| compound | case | method | mean Bader net atomic charge on holmium [e] | mean Bader net atomic charge on hafnium [e] | mean Bader net atomic charge on oxygen [e] |
|---|---|---|---|---|---|
| HfO2 with the monoclinic P21/c structure, Ho acceptors on 18.8% of the cation sublattice, O-site vacancies (4.69%) providing charge compensation | cell and ions relaxed to zero stress, single Hf26Ho6O61 SQS cell | r2SCAN+rVV10 | 2.20 | 2.71 | -1.37 |